Computed values

| Formula | Space group | Case | Method | Remark | Defect formation energy [eV] |
|---|---|---|---|---|---|
| Al3Ga3As5Sb | P3m1 | neutral gallium on the aluminum site (Ga_Al) (site 1 of 3), 36-atom host supercell, chemical potentials taken from the elemental phases | PBE+D3(BJ) | doubtful: it includes the strain energy of another functional's geometry | 0.22 |
| PdSeS | Pca21 | neutral palladium vacancy (V_Pd), 24-atom host supercell, chemical potentials taken from the elemental phases | r²SCAN+rVV10 | - | 1.93 |
| gamma-tin nitride | - | neutral tin vacancy (V_Sn) (6-fold site), in the tin-rich limit, using a cell of 28 atoms | DFT-PBEsol | doubtful | 7.88 |
| Cd3Au2Ni3 | Pmmm | neutral cadmium vacancy (V_Cd) (next to 4 Au, 4 Cd and 4 Ni), 32-atom host supercell, chemical potentials taken from the elemental phases | DFT-PBE | - | 0.57 |
| spinel zinc gallate | Fd-3m | neutral zinc vacancy (V_Zn), 28-atom host supercell, chemical potentials taken from the elemental phases | DFT-PBEsol | - | 6.54 |
| zinc silicate phase II | - | neutral zinc vacancy (V_Zn), 28-atom host supercell, chemical potentials taken from the elemental phases | DFT (LDA) | doubtful: it includes the strain energy of another functional's geometry | 6.86 |
| ordered Zr0.5Ti0.5N | R-3m | neutral titanium vacancy (V_Ti), 28-atom host supercell, chemical potentials taken from the elemental phases | PET-OMat-S (machine-learned potential) | - | 3.06 |
| InSc3Y2N6 | Cm | neutral yttrium vacancy (V_Y) (site 1 of 2), 24-atom host supercell, chemical potentials taken from the elemental phases | WC | doubtful: it includes the strain energy of another functional's geometry | 9.09 |
| MoPBr | - | neutral phosphorus on the bromine site (P_Br) in a sheet, 36-atom host supercell, chemical potentials taken from the elemental phases | DFT-PBE | - | -0.09 |
| M'-yttrium tantalate | P2/c | neutral tantalum vacancy (V_Ta), 24-atom host supercell, chemical potentials taken from the elemental phases | DFT (LDA) | doubtful: it includes the strain energy of another functional's geometry | 18.51 |
| AgNaSe | P4/nmm | neutral silver on the sodium site (Ag_Na), 24-atom host supercell, chemical potentials taken from the elemental phases | AM05 | doubtful: it includes the strain energy of another functional's geometry | 1.54 |
| CuAg2Co | Cm | neutral cobalt on the silver site (Co_Ag) (next to 7 Ag, 3 Co and 2 Cu), 24-atom host supercell, chemical potentials taken from the elemental phases | vdW-DF | doubtful: it includes the strain energy of another functional's geometry | -0.29 |
| Pt2SnS3Se3 | P3m1 | neutral platinum vacancy (V_Pt) (next to 6 S), 36-atom host supercell, chemical potentials taken from the elemental phases | DFT (LDA) | doubtful: it includes the strain energy of another functional's geometry | 4.32 |
| GeSi5C6 | P3m1 | neutral Cu interstitial, 48-atom cell, from the pure elements | PBEsol+D3(BJ) | doubtful: it includes the strain energy of another functional's geometry | 5.26 |
| indium nitride (InN) | - | neutral interstitial hydrogen atom (H_i), in the nitrogen-rich limit, using a cell of 36 atoms | DFT-PBE | - | 0.63 |
| SnPb | F-43m | neutral tin vacancy (V_Sn), in the lead-rich limit, using a cell of 32 atoms | DFT-PBE | - | 1.23 |
| Mo2WTaN4 | P3m1 | neutral interstitial carbon atom (C_i), 32-atom host supercell, chemical potentials taken from the elemental phases | DFT (LDA) | doubtful: it includes the strain energy of another functional's geometry | 4.11 |
| Ga5InP6 | P1 | neutral phosphorus vacancy (V_P) (site 3 of 6), 24-atom host supercell, chemical potentials taken from the elemental phases | SevenNet-l3i5+D3(BJ) (machine-learned potential) | - | 2.81 |
| gallium phosphide (GaP) | - | neutral phosphorus vacancy (V_P), in the phosphorus-rich limit, using a cell of 32 atoms | PET-OMat-S (machine-learned potential) | - | 3.17 |
| ordered NiGe0.5Si0.5 | P21/m | neutral nickel on the germanium site (Ni_Ge), 32-atom host supercell, chemical potentials taken from the elemental phases | PET-OMat-S (machine-learned potential) | - | 0.99 |
| ReMoS3Te | P3m1 | neutral tellurium vacancy (V_Te), 24-atom host supercell, chemical potentials taken from the elemental phases | DFT-PBEsol | doubtful: it includes the strain energy of another functional's geometry | -0.19 |
| La2ReO5 | P4/n | neutral Li interstitial, 32-atom cell, from the pure elements | DFT-PBEsol | - | -0.31 |
| Al2In2P3As | P1 | neutral arsenic vacancy (V_As), +0.5% biaxial strain in the (001) plane of the ordered structure, 32-atom supercell, referenced to the pure elements | DFT-r2SCAN | doubtful: it includes the strain energy of another functional's geometry | 3.73 |
| ordered Sn0.25Si0.25Ge0.5 | R3m | neutral germanium on the silicon site (Ge_Si), 28-atom host supercell, chemical potentials taken from the elemental phases | DFT-PBEsol | doubtful: it includes the strain energy of another functional's geometry | -0.18 |
| gray selenium (Se) | - | neutral vacancy (V_Se), 27-atom host supercell, chemical potentials taken from the elemental phases | r²SCAN+D3(BJ) | doubtful: it includes the strain energy of another functional's geometry | 1.29 |
| ordered Hf0.25Zr0.75O2 | Pmm2 | neutral oxygen vacancy (V_O) (site 2 of 6), 24-atom host supercell, chemical potentials taken from the elemental phases | MACE-MPA-0 (machine-learned potential) | - | 5.79 |
| ordered AlP0.5As0.5 | Cm | neutral arsenic vacancy (V_As) (site 3 of 3), 48-atom host supercell, chemical potentials taken from the elemental phases | revTPSS | doubtful: it includes the strain energy of another functional's geometry | 3.95 |
| NiCo2Ge2 | P3m1 | neutral Co vacancy (next to 3 Co, 6 Ge and 2 Ni), 30-atom cell, from the pure elements | PET-OMat-S (machine-learned potential) | - | 0.62 |
| GeSi2 | P-3m1 | neutral silicon on the germanium site (Si_Ge), in-plane biaxial strain of +1%, (0001) orientation (pseudocubic {111}), 24-atom simulation cell, Si-rich growth conditions | DFT (LDA) | - | 0.08 |
| WSSe | - | neutral sulfur vacancy (V_S) (site 2 of 3) in a sheet, 27-atom host supercell, chemical potentials taken from the elemental phases | PET-OMat-S (machine-learned potential) | - | 3.09 |
| Nb2Ti5N7 | C2/m | neutral nitrogen vacancy (V_N) (site 1 of 4), 42-atom host supercell, chemical potentials taken from the elemental phases | DFT-PBE | - | 1.99 |
| Hf4SeS3Te4 | - | neutral selenium on the tellurium site (Se_Te) (site 1 of 2) in a sheet, 36-atom host supercell, chemical potentials taken from the elemental phases | DFT-PBEsol | - | -0.79 |